Q: What does HSE06 ΔSCF on r2SCAN+rVV10 geometries give for a surface Al atom (bonded to 6 O; 0.7 Å below the adsorbate-free surface's top heavy atom) beside reacted SiH3Cl (split into SiH3 (on O) and Cl (on Al)) on bare α-Al2O3(0001) (coverage 0.73 per nm²) (remark: its lab check passed, but had no case like this; its calibration, in a metal, may not carry over; other products may be lower)?
A: The Al 2p3/2 binding energy (referenced to the vacuum level of the adsorbate-free surface, calibrated to one measured line) is 78.65 eV.